Calculations on gaseous SbH(tBu)2 (name: bis(tert-butyl)hydridoantimony) with ωB97X-D3(BJ) yield a Sb-H distance (center to ligand) of 1.709 Å, a Sb-C distance (center to ligand) of 2.178 Å, a C-Sb-C angle of 106 degrees and a C-Sb-H angle of 94 degrees.